{"compound": "the first transition state in the aqueous cleavage of the W-N bond of WO2(OH)-NHWO2OH (a cluster model of the oxidised surface of a nitride of W) by F⁻", "system": "3 further explicit waters, etchant at 1 mol/L, a path on which the metal first binds the new group; at this point: W-F forms and H transfer", "method": "ωB97M-V/SMD//B3LYP-D4", "Wiberg bond index of the W–N bond to the leaving group": 0.65, "IAO partial charge of the central W [e]": 2.02, "IAO charge on the leaving N [e]": -0.98, "forming-bond W–F Wiberg index": 0.07}